| compound | space group | theory | remark | net spin moment [μB/atom] |
|---|---|---|---|---|
| andradite (Ca3Fe2O12Si3) | - | HSE06+D3 | in its own antiferromagnetic order | 0.00 |
| Al20LaV2 | No. 227 | vdW-DF3-opt2 | - | 0.00 |